Simulation summary

At the LDA level, BaTiO3 (perovskite) (stress-free, space group R3m, pseudocubic axes a ≤ b ≤ c) (remark: not checked against measurements) shows an average inter-octahedral bond angle at the shared anions of 174.1 degrees and a largest cell-angle deviation Δθ_max from 90° of 0.1 degrees.
According to LDA, Ca4Zr3O10 in the Ruddlesden-Popper structure (stress-free, space group P21/c, the ideal Ruddlesden-Popper cell's axes a ≤ b) (remark: not checked against measurements; the Ruddlesden-Popper cell can't hold tilts that may lower it) has an average inter-octahedral bond angle at the shared anions of 144.6 degrees and a largest cell-angle deviation Δθ_max from 90° of 2.0 degrees.
According to LDA, perovskite TbScO3 (stress-free, space group Pnma, pseudocubic axes a ≤ b ≤ c) (remark: not checked against measurements) has an average inter-octahedral bond angle at the shared anions of 140.4 degrees and a largest cell-angle deviation Δθ_max from 90° of 3.1 degrees.
According to r²SCAN+rVV10, Ca3Zr2O7 in the Ruddlesden-Popper structure (stress-free, space group Cmc21, the ideal Ruddlesden-Popper cell's axes a ≤ b) (remark: not checked against measurements) has an average inter-octahedral bond angle at the shared anions of 145.7 degrees and a largest cell-angle deviation Δθ_max from 90° of 1.7 degrees.